Simulation summary

r2SCAN+U predicts that Fe2P2O7 (P-1) has a total magnetic moment per atom of 0.00 μB/atom.
r2SCAN predicts that Y2GeO5 (C2/c) has a splitting between the top two valence bands at the VBM of 0.23 eV, a smallest energy separation to the next band among states near the valence band maximum of 0.10 eV and an absolute VBM offset between spin channels of 0.00 eV.